Calculated properties

- Bi2RuO6 [P4_2/mnm], temperature: 300 K: DFT-r2SCAN (remark: metallic, and in good metals electrons carry most of the heat; the lattice part leaves out scattering by electrons, so may be too high) κL ∥ a (within one 100 nm grain) 2.7 W/mK, b-axis lattice thermal conductivity of a single 100 nm grain 2.7 W/mK, κL along c in a single 100 nm grain 2.8 W/mK
- Ni3Mo2O8(TeO3) [C2/m], temperature: 600 K: r2SCAN+U κL ∥ a (within one 100 nm grain) 2.2 W/mK, b-axis lattice thermal conductivity of a single 100 nm grain 2.3 W/mK, κL along c in a single 100 nm grain 1.7 W/mK
- RbGd3F10 [P6_3mc], temperature: 300 K: DFT-r2SCAN κL ∥ a (within one 100 nm grain) 1.3 W/mK, b-axis lattice thermal conductivity of a single 100 nm grain 1.3 W/mK, κL along c in a single 100 nm grain 1.2 W/mK
- MgGaVO4 [P4122], at 300 K: r2SCAN+U κL ∥ a (within one 100 nm grain) 13 W/mK, b-axis lattice thermal conductivity of a single 100 nm grain 13 W/mK, κL along c in a single 100 nm grain 12 W/mK
- Ge(SO4)2 [C2/c], temperature: 300 K: r2SCAN+rVV10 κL ∥ a (within one 100 nm grain) 2.4 W/mK, b-axis lattice thermal conductivity of a single 100 nm grain 0.84 W/mK, κL along c in a single 100 nm grain 5.6 W/mK
- Sr2OI2 [Ibam], temperature: 300 K: r2SCAN+rVV10 κL ∥ a (within one 100 nm grain) 0.51 W/mK, b-axis lattice thermal conductivity of a single 100 nm grain 0.62 W/mK, κL along c in a single 100 nm grain 1.5 W/mK
- ScZrMoO6 [P42nm], at 300 K: r2SCAN+U κL ∥ a (within one 100 nm grain) 4.7 W/mK, b-axis lattice thermal conductivity of a single 100 nm grain 4.7 W/mK, κL along c in a single 100 nm grain 4.1 W/mK
- Ba3MnSn2O9 [P-3m1], temperature: 300 K: r2SCAN+U κL ∥ a (within one 100 nm grain) 4.5 W/mK, b-axis lattice thermal conductivity of a single 100 nm grain 4.5 W/mK, κL along c in a single 100 nm grain 4.3 W/mK
- Ca2Zn2As3 [C2/m], temperature: 300 K: DFT-r2SCAN κL ∥ a (within one 100 nm grain) 1.3 W/mK, b-axis lattice thermal conductivity of a single 100 nm grain 2.4 W/mK, κL along c in a single 100 nm grain 1.5 W/mK
- Cu(IO3)2 [P21], at 300 K: DFT-r2SCAN κL ∥ a (within one 100 nm grain) 1.5 W/mK, b-axis lattice thermal conductivity of a single 100 nm grain 1.0 W/mK, κL along c in a single 100 nm grain 1.4 W/mK
- SrCa2As2 [P-3m1], temperature: 600 K: r2SCAN+rVV10 κL ∥ a (within one 100 nm grain) 1.4 W/mK, b-axis lattice thermal conductivity of a single 100 nm grain 1.4 W/mK, κL along c in a single 100 nm grain 1.5 W/mK
- WMoSe3S [P3m1], temperature: 300 K: r2SCAN+rVV10 κL ∥ a (within one 100 nm grain) 26 W/mK, b-axis lattice thermal conductivity of a single 100 nm grain 26 W/mK, κL along c in a single 100 nm grain 0.39 W/mK